Computed values

Q: What does DD-RSH-CAM give for Nb on Al's site in Ga7AlAs8 in F-43m (an ordered alloy)?
A: The closest niobium–arsenic distance, charge state +1 is 2.50 angstrom, the displacement of Nb from the lattice site in charge state +1 is 0.07 angstrom, the closest niobium–arsenic distance, charge state 0 is 2.52 angstrom and the displacement of Nb from the lattice site in charge state 0 is 0.03 angstrom.